First-principles data

Task: estimate the r2SCAN+rVV10 result for CsTi3SnBi4 [P6/mmm] (remark: the magnetic order is undecided).
Answer: magnetic moment 0.2 μB per atom